Simulation summary

tetragonal intermetallic Sc$_{3}$Ir$_{2}$Zn (space group P4/mmm) was studied in r2SCAN meta-GGA, where its elastic shear modulus equals 72.3 GPa, its tensile modulus equals 183 GPa, its Poisson coefficient equals 0.27, its D$_{calc}$ equals 9.42 g/cm³, its bulk modulus of elasticity equals 131 GPa and its universal elastic anisotropy index equals 0.22.
tetragonal intermetallic Zr$_{12}$PtIn$_{3}$ (space group P4/mmm) was studied in r2SCAN meta-GGA, where its bandgap calculated with spin–orbit coupling (SOC) equals 0.00 eV.
Within r2SCAN meta-GGA, orthorhombic titanium nickel silicide (Ti$_{4}$NiSi$_{4}$) (space group Pnma) is found to have a PDOS(E$_{F}$) of titanium 3d orbitals per eV per atom of Ti of 0.96, a PDOS(E$_{F}$) of nickel 3d orbitals per eV per atom of Ni of 0.40 and a PDOS(E$_{F}$) of silicon 3p orbitals per eV per atom of Si of 0.11.
Within r2SCAN meta-GGA, orthorhombic intermetallic Mg$_{3}$Ga$_{6}$Al (space group Immm) is found to have a density of states at the Fermi level of 0.33 per eV per atom.
Within r2SCAN meta-GGA, tetragonal intermetallic HfTi$_{3}$Zn$_{2}$ (space group P4mm) is found to have a C11 of 193 GPa, a C12 of 62.1 GPa, a C13 of 105 GPa, a C33 of 151 GPa, a C44 of 120 GPa and a C66 of 38.7 GPa.
α-Mo$_{3}$Eu$_{2}$O$_{12}$ was studied in r2SCAN meta-GGA, where its 2p-projected electron count per O site in the occupied bands equals 4.7 and its VBM-referenced center of mass of the occupied O 2p partial DOS equals -2.13 eV.
tetragonal MgAgAsO$_{4}$ (space group I$\bar{4}$) was studied in r2SCAN meta-GGA, where its avg. Bader vol. (Ag) equals 21.8 Å³, its avg. Bader vol. (Mg) equals 5.3 Å³, its avg. Bader vol. (As) equals 7.4 Å³ and its avg. Bader vol. (O) equals 17.6 Å³.
Within r2SCAN meta-GGA, tetragonal intermetallic TiV$_{3}$ (space group P4/nmm) is found to have a formation enthalpy of 0.01 eV/atom.
Within r2SCAN meta-GGA, Y8NiSn2 (space group C2/m) is found to have an ω$_{p}$ of 1.62 eV, an rms electron group velocity at E$_{F}$ of 2.02 ×10⁵ m/s, a ρ$_{0λ}$ product of 39.8 ×10⁻¹⁶ Ω m², a minimum plasma frequency of 1.35 eV, an ω$_{p}$,max of 1.88 eV and a resistivity × MFP along the best axis of 31.2 ×10⁻¹⁶ Ω m².
Within r2SCAN meta-GGA, orthorhombic aluminum sulfide (Al$_{2}$S$_{3}$) (space group Fddd) is found to have an atomic volume of 17.9 Å3/atom.
Within r²SCAN+rVV10, cubic AmLiCs$_{2}$At$_{6}$ (space group Fm$\bar{3}$m) is found to have an average Bader charge of Cs of 0.84 e, an average Bader charge of Li of 0.90 e, an average Bader charge of Am of 1.58 e and an average Bader charge of At of -0.69 e.
hexagonal CuHo3S7Si (space group P63) was studied in r2SCAN meta-GGA, where its density-of-states mass of conduction electrons equals 1.2 m0, its effective conduction band density of states (300 K) equals 3.4e+19 cm^-3, its energy difference between the first and second conduction bands equals 0.54 eV, its effective mass of a hole (m*$_{h}$) equals 1.4 m0, its valence band DOS mass equals 2.3 m0 and its effective valence band density of states (300 K) equals 8.6e+19 cm^-3.